Calculated properties

r²SCAN predicts that monoclinic Sr4O(SeO3)Se2 [Pm, no. 6] (remark: signs depend on the cell's orientation) has a Pockels coefficient (r62) of -0.31 pm/V, a Pockels coefficient (r53) of -0.12 pm/V, a Pockels coefficient (r31) of 0.06 pm/V and a Pockels coefficient (r21) of 0.04 pm/V.
r2SCAN+rVV10 gives orthorhombic Nb(S2)(P2S6) [Cmce, no. 64] a formation energy of -0.5 eV per atom.
r²SCAN predicts that orthorhombic LaScO3 [Pnma] has a strongest Raman line of 215 cm-1, a strongest Raman line percent of area of 13, a strongest Raman line efficiency of 67 ×10⁻⁹ per cm per sr, a total Raman efficiency of 520 ×10⁻⁹ per cm per sr and a mean electronic permittivity of 4.63.
r²SCAN predicts that AlTa(PO4)2(SO4) [Cc] (remark: signs depend on the cell's orientation) has an ions' part of the Pockels coefficient (r11) of -1.78 pm/V, an ions' part of the Pockels coefficient (r33) of 1.03 pm/V, an ions' part of the Pockels coefficient (r23) of -1.33 pm/V, an ions' part of the Pockels coefficient (r13) of -0.52 pm/V, an ions' part of the Pockels coefficient (r42) of -0.73 pm/V and an ions' part of the Pockels coefficient (r21) of 0.46 pm/V.
r²SCAN predicts that cubic Cu4Al [P2_13, no. 198] has a plasma energy of 3.9 eV, a root mean square Fermi speed of 0.54 ×10⁶ m/s, a states of both spins at Fermi level of 0.25 per eV per atom, an electron phonon coupling lambda of 0.22, a transport electron phonon coupling of 0.23 and a phonon energy below which half of the transport coupling lies of 15 meV.
r2SCAN and r2SCAN+rVV10 gives MoS2 [P63/mmc] (remark: has imaginary modes) a highest polar longitudinal frequency of 472 cm-1.
r2SCAN+SOC gives electrons in tetragonal BaAlGeF [P4/nmm, no. 129] (remark: The undoped crystal's own electrons and holes change the coefficient by 10 μV/K or more up to 10²⁰ per cm³ at 300 K, up to 10²⁰ at 600 K and up to 10²⁰ at 900 K, and the second set's often at heavier doping and lower temperature too. Those values, of which some even have their sign reversed, hang on the overlap, and on giving electrons and holes the same relaxation time. r2SCAN can close a real gap. HSE06 gives these bands no gap) a highest power factor over relaxation time (300 K) of 2.3 ×10¹⁰ W/(m K² s), a highest power factor over relaxation time (600 K) of 8.6 ×10¹⁰ W/(m K² s) and a highest power factor over relaxation time (900 K) of 16 ×10¹⁰ W/(m K² s).
r2SCAN+U predicts that SrV3O7 [Pmmn] has a highest mode slope of -0.8 cm-1/GPa, a highest mode Gruneisen parameter of -0.03, a least Gruneisen parameter of modes from 50 cm-1 of -1.1 and a bulk modulus of 35 GPa.